Calculated properties

| Formula | Case | Theory | Remark | Arrhenius activation energy of the surface reaction starting from the adsorbed state at 250 °C [eV] | log10 of the pre-exponential factor for the reaction from the adsorbed state in s⁻¹ at 250 °C | log10 of the first-order rate constant for reaction of the adsorbed species, in s⁻¹, at 250 °C | log10 k$_{r}$ (reverse reaction, k$_{r}$ in s⁻¹) at 250 °C | lg of the reactive collision probability at the surface at 250 °C |
|---|---|---|---|---|---|---|---|---|
| amorphous SiO2 with 4.1 OH per nm² | reaction O-H* + SiH3(NSi2H6) → O-SiH3* + disilazane, 1.45 nm² cell, gas at 10 Pa | transition-state theory on r²SCAN+rVV10 | this method missed its lab check on sticking probabilities; one patch of a glass that a learned potential made; the slab has a lower form | 0.53 | 11.1 | 6.0 | 1.8 | -5.9 |